Calculated properties

According to r2SCAN, an In atom (neighbours O at 2.02, 2.06, 2.11, 2.25 and 2.27 Å; nearest metal Zn at 3.14 Å; 2.31 Å from the defect) at an O vacancy (charge +2; the missing O was bonded to 2 In and 2 Zn; nearest metals Zn at 1.7 Å, In at 2.2 Å, In at 2.3 Å, Zn at 2.9 Å and Zn at 3.2 Å) in non-crystalline In-Zn oxide of metal composition In:Zn = 1:2 (remark: such values missed their lab check, which had only other elements; a learned potential made the glass) has a ¹¹⁵In NQCC (C_Q) of 184 MHz and an EFG asymmetry parameter η of 0.31.
According to PBEsol, the band of the bend of OH bonded to two La (the highest in wavenumber of 3 such; one mode per cell) at the reacting site before the step O-H* + MoO2Cl2 → O-MoO2Cl* + HCl on hydroxylated h-La2O3(0001) slab carrying 10.0 OH groups per nm² (1.2 nm² supercell) (remark: not checked against measurements; one of several forms of this termination; rough, from few k-points) has an in-plane infrared intensity I_x + I_y per cell of 250 km/mol.